Simulation summary

Q: What does r2SCAN+rVV10 give for the band of the O-H stretch of weakly hydrogen-bonded OH bonded to Si (one mode per cell) at the reacting site before the step O-H* + (O)2MoCl3* → (O)3MoCl2* + HCl (earlier: MoCl5 binds at O-H and loses Cl as HCl, then the grafted group loses Cl as HCl to another O-H) on amorphous SiO2 with 4.1 OH/nm² (1.5 nm² supercell) (remark: not checked against measurements; one small patch, and a learned potential made the glass; noisy force constants)?
A: The absolute IR intensity A per cell (E-field perpendicular to the surface) is 54 km/mol.

Q: What does r2SCAN+rVV10 give for the band of the antisymmetric Ga-C stretch of CH3 bonded to Ga (one mode per cell) at the reacting site after the step Ga(CH3)3(g) → Ga(CH3)2* + CH3* (at two bonded surface atoms (bare Si and bare Si)) on otherwise H-covered Si(110) (1.3 nm² cell) (remark: not checked against measurements; the product may have lower forms)?
A: The absolute IR intensity A per cell (E-field perpendicular to the surface) is 0.1 km/mol.

Task: estimate the r2SCAN+rVV10 result for the band of the twist of BH2 bonded to B and N (one mode per cell) at the reacting site after the step N-H* + B2H6 → N-B2H5* + H2 on β-phase Si3N4 (0001) surface with areal densities of 6.0 NH2/nm² and 6.0 NH/nm² (1.5 nm² supercell) (remark: not checked against measurements; the product may have lower forms).
Answer: absolute IR intensity A per cell (E-field perpendicular to the surface) 0.9 km/mol